crystal & case & functional & remark & result \\
\hline
a-Al2O3 slab with 7.2 surface OH per nm² & reaction [C2H5O]* + Hf(NMe2)4 → NMe2* + [C2H5O]Hf(NMe2)3 (Hf(NMe2)4 = tetrakis(dimethylamido)hafnium) at a full inhibitor layer of ethanol (bound by EtOH + OH* → C2H5O* + H2O; 5.4 per nm²), less one molecule per cell,, 1.11 nm² cell & HSE06-D3(BJ)//r²SCAN+rVV10 & not checked against measurements; one patch of a glass that a learned potential made; the slab has a lower form & reaction energy (from the separated reactants to the adsorbed products) -0.74 eV \\
the reaction NH3* + Cl* → NH2* + HCl* on Ir(111) & - & RPBE//rev-vdW-DF2 & not checked against measurements & reaction energy (each species adsorbed separately) 1.40 eV \\
Mo(CO)4(a) → Mo(CO)3(a) + CO(a) at the Si-terminated MoSi2(112) surface, tetragonal polymorph & - & optB88-vdW//rev-vdW-DF2 & this method puts whole depositions too far uphill & reaction energy (each species adsorbed separately) -0.29 eV \\
the reaction Si2H6* → 2 SiH3* on Si-terminated TiSi(210) (axes b < c < a) & - & RPBE//rev-vdW-DF2 & not checked against measurements; an adsorbate has partly split & reaction energy (each species adsorbed separately) -0.02 eV \\
reaction Ru(dmbd)(CO)3* → Ru(dmbd)(CO)2* + CO* on Ru(0001) & dmbd: 2,3-dimethylbutadiene & r²SCAN+rVV10//rev-vdW-DF2 & this method puts whole depositions too far uphill; a ligand is bound by another atom than usual & reaction energy (each species adsorbed separately) -0.44 eV \\
a-SiO2 slab with 4.1 surface OH per nm² & reaction O-[C3H9Si]* + HfCp(OMe)3 → O-Hf(C5H5)(OMe)2* + [C3H9Si]OMe (HfCp(OMe)3 = (cyclopentadienyl)trimethoxohafnium) at a full inhibitor layer of (dimethylamino)trimethylsilane (bound by SiMe3(NMe2) + H* → SiC3H9* + C2H7N; 2.8 per nm²), less one molecule per cell,, 1.45 nm² cell & optB88-vdW//r²SCAN+rVV10 & not checked against measurements; one patch of a glass that a learned potential made; the separated products may be too high; the slab has a lower form & reaction energy (from the separated reactants to the separated products) -0.13 eV \\
the reaction CHC* → C2* + H* on Mo(111) & - & rev-vdW-DF2 & not checked against measurements & reaction energy (each species adsorbed separately) -0.30 eV \\
Si3N4 in non-crystalline form & reaction Si-N + HF → Si-F + H-N of one molecule with one Si-N bond, at one 1.78 Å bond picked for a low transition state, with the attacked Si bonded to 4 N, and the leaving N to 3 Si at angles of 116° and 125° to the bond & r²SCAN+rVV10 & this method missed its lab check on reaction energies; a learned potential made the glass; the attacked bond doesn't fully break & reaction energy (from the free gas and the empty glass, negative if favourable) -0.44 eV \\
decomposition step of surface-bound cyclic CCCH2CHCHCHCH2CH to cyclic CCCH2CHCHCCH2CH plus adsorbed H on Rh(211) & - & r²SCAN+rVV10//rev-vdW-DF2 & not checked against measurements; the slab's lower magnetic state isn't used & reaction energy (each species adsorbed separately) 0.33 eV \\
AlH2F* → AlHF* + H* on W(110) & - & r²SCAN+rVV10//rev-vdW-DF2 & this method puts whole depositions too far uphill & reaction energy (each species adsorbed separately) -0.21 eV \\
cyclo[C(CH3)CH2CH2CH2CH2]* → cyclo[C(CH3)CH2CH2CH2CH]* + H* on Si-terminated PtSi(011) (b < a < c) & - & optB88-vdW//rev-vdW-DF2 & not checked against measurements & reaction energy (each species adsorbed separately) -0.29 eV \\
bare Cu(111) & reaction Hf(NMe2)4 → C8H23HfN4* + H* (by C-H scission; Hf(NMe2)4 = tetrakis(dimethylamido)hafnium) at a full inhibitor layer of methanesulfonic acid (bound by MeSO3H → CH3SO3* + ½ H2; 5.4 per nm²), less one molecule per cell,, 1.48 nm² cell & r²SCAN+rVV10 & not checked against measurements; the inhibitors move aside, over an unknown barrier; the reference layer relaxed to a lower form & reaction energy (from the separated reactants to the adsorbed products) -1.76 eV \\
elementary step SiH3F* → SiH3* + F* at the Ni/Si-terminated (111) surface of NiSi & - & rev-vdW-DF2 & not checked against measurements & reaction energy (each species adsorbed separately) -1.22 eV \\
the reaction SiHCl2* → SiHCl* + Cl* on Si-terminated tetragonal WSi2(112) & - & optB88-vdW//rev-vdW-DF2 & not checked against measurements & reaction energy (each species adsorbed separately) -0.35 eV \\
silicon-rich hydrogenated amorphous silicon nitride (SiN:H) with 13% H (modelled as Si52N56H16) & reaction Si-N + H2O → Si-OH + H-N of one molecule with one Si-N bond, mean over 3 typical bonds & rev-vdW-DF2 on r²SCAN+rVV10 geometries & the same calculation in r2SCAN+rVV10 missed its lab check on reaction energies; the glass is a bond-switching model; many such bonds gave no path; at some sites the attacked bond doesn't fully break & reaction energy (from the free gas and the empty glass, negative if favourable) 0.58 eV \\
elementary step CHCHCHCHC* → CHCHCHCH* + C* on the Si-terminated (111) surface of C54-TiSi2 & - & optB88-vdW//rev-vdW-DF2 & not checked against measurements; the surface itself rearranges & reaction energy (each species adsorbed separately) 0.24 eV \\